Calculated properties

formula, symmetry, theory, formation energy from the elements [eV per atom]
Ni5B3, I4/mcm, r2SCAN, -0.25
Cu6ScO8, Fm-3m, r2SCAN, -1.24